{"compound": "iridium Σ5(310) tilt boundary with boron as a segregated impurity", "method": "VASP (PBEsol)", "specific grain-boundary energy [J m⁻²]": 0.545, "energy change on solute segregation [eV per solute]": -1.90, "segregation energy ΔE_seg for the least favourably bound solute atom [eV]": -1.90, "excess volume per GB area ΔV/A [Å]": 0.558}
{"compound": "BaNi2B2", "space_group": "I4/mmm", "system": "(103) surface, no spin", "method": "r2SCAN", "surface energy [J m⁻²]": 1.15}
{"compound": "HfO2: the (−111) surface of monoclinic HfO2 with 3 O and 2 H added, structure 83c798", "method": "Our DFT code (PBEsol)", "energy relative to the initial configuration [eV]": -0.54}
{"compound": "NiCuZn", "space_group": "P4mm, No. 99", "method": "r2SCAN", "formation energy from the elements [eV atom⁻¹]": -0.13}
{"compound": "spinel sodium tungstate", "method": "r2SCAN", "self-trapped hole (STH) binding energy [eV]": 0.58, "self-trapped hole level depth [eV]": 1.45}
{"compound": "Pa3Al(001)", "space_group": "I4/mmm, No. 139", "method": "r²SCAN+rVV10", "surface energy [J m⁻²]": 1.98}
{"compound": "LiSiBO4", "space_group": "C2221", "method": "r2SCAN", "ε∞": 2.60, "lowest zone-center optical phonon frequency [1/cm]": 137, "top of the phonon spectrum at Γ with the LO–TO correction applied [1/cm]": 1195}
{"compound": "InAlS3", "space_group": "P61, No. 169", "system": "P on the S site (P_S)", "method": "r2SCAN", "room-temperature linewidth of the acceptor emission band [eV]": 0.44, "defect Huang-Rhys factor S": 19.6}
{"compound": "Pt/Ir(111), 90 °C", "method": "VASP (RPBE)", "lowest swap energy with the first subsurface layer [eV]": 0.46, "desorption temperature T_des [K]": 310, "surface coverage of adsorbed CO [ML]": 0.25}
{"compound": "Hf6Hg4C5", "space_group": "R-3m, No. 166", "method": "r2SCAN", "mass per unit volume [g/cm3]": 13.56, "signed distance to the hull of all other phases (positive above) [meV per atom]": 16, "cohesive energy [eV atom⁻¹]": 5.97, "density of states at the Fermi energy [per eV per atom]": 0.24}
{"compound": "beta-lead dioxide", "observed": "optical gap 1.7 eV (β)", "method": "HSE06+D3", "computed E_gap [eV]": 0.31}
{"compound": "BaLaI5", "space_group": "P21/m, No. 11", "method": "r²SCAN+rVV10", "magnetization M [Bohr magnetons per atom]": 0.00}